[HSE] Ti2V2GeSi (P4mm), Va_Ti^× center (next to 1 Ge and 4 Si), periodic cell with 24 atoms: electronic DOS in a window of about ±0.4 eV centered on the Fermi energy = 0.485 states/eV per atom
[HISS] CeCo4B4-type YRh4B4, Ag_Rh center, dopant: Ag, 12.5%: electronic DOS in a window of about ±0.4 eV centered on the Fermi energy = 0.272 states/eV per atom
[GGA-PBEsol] ZrCo5 (F-43m), Au substituting for Co (16-fold site), 1 in 20: electronic DOS in a window of about ±0.4 eV centered on the Fermi energy = 1.359 states/eV per atom, spin polarization around the Fermi energy = -66.34 %, total magnetic moment per cell = 23.88 μB, largest local spin magnetic moment μ_spin = 1.660 μB
[r2SCAN+rVV10] NbAu2 (P6/mmm), Mn substituting for Nb, 1 in 9: electronic DOS in a window of about ±0.4 eV centered on the Fermi energy = 0.354 states/eV per atom, spin polarization around the Fermi energy = 8.48 %, largest local spin magnetic moment μ_spin = 4.305 μB